Simulation summary

We ran SevenNet-l3i5 (machine-learned potential) on MoWNb (space group I4mm, no. 107) and found that its ΔHf is -0.11 eV atom⁻¹.